Q: What does PBE0-D3(BJ)/SMD//B3LYP-D4 give for the oxidation of the Si-Si bond in the silicon cluster model Si(SiH3)F2-SiH3 by H2O2 in aqueous solution (3 more waters included explicitly, 1 mol dm⁻³ etchant, oxidation proceeds stepwise) (remark: this method missed its lab check)?
A: The complexation free energy at 25 °C (reactant complex minus separated reactants) is 26.9 kJ/mol, the ΔG at 25 °C from the separated reactants to the first transition state (Si–O bond formation with hydrogen transfer) is 37.4 kJ/mol, the ΔG of the adduct intermediate with respect to the separate reactants at 25 °C is 37.5 kJ/mol, the Gibbs energy at 25 °C of the second activated complex (formation of Si–O, scission of Si–Si and O–O, transfer of hydrogen) taking the separated reactants as zero is 53.1 kJ/mol and the ΔG of the product complex vs. separated reactants (25 °C) is -499.1 kJ/mol.